Computed values

## K2BaSnI6 (space group R3), Rb substituting for K (site 1 of 2), 1 in 6
HSE06 results
remark: doubtful: it includes the strain energy of another functional's geometry
ΔE_sub: -0.05 eV

## L12 YPd3 (space group Pm-3m), (111) surface, 4.7 Å film
r2SCAN+SOC results
surface energy γ: 1.44 J m⁻²

## CdZn6O7 (space group No. 5), N_O (site 1 of 4), dopant: N, 14.3%
PBEsol results
remark: doubtful: the moment doesn't fit the electron count, so bands are partly filled on this k-mesh
net spin magnetisation per cell: 0.877 Bohr magnetons
maximum local spin moment: 0.328 Bohr magnetons

## ZrCoSi(100) slab (space group No. 62), 6.4 Å thick
r2SCAN+rVV10 results
surface energy γ: 2.61 J m⁻²

## TiCo3Al2(110) slab (space group No. 123), 8.2 Å thick
PBEsol results
surface energy γ: 2.13 J m⁻²

## CaPb2 (space group Pnma)
HSE06 results
formation enthalpy: -0.37 eV/atom

## ordered PbSnSTe0.75Se0.25 (space group No. 8)
N12 results
conduction-band effective mass: 0.14 m_e

## Y3IrNi2Al3 (space group No. 189)
r2SCAN results
a-axis length: 7.030 Å
c lattice constant: 3.909 Å
crystal density: 6.523 g cm⁻³
mean nearest-neighbour (NN) spacing: 2.710 Å
closest atom–atom distance: 2.575 Å